First-principles data

Compound	Symmetry	Theory	Result
CsKAgSb (cesium potassium silver antimonide)	Pbcm, #57	hybrid DFT (HSE06)	theoretical bandgap 1.80 eV
Be$_2$B$_6$N$_7$	R-3m, #166	DFT (r2SCAN)	atomic volume 6.2 Å³ per atom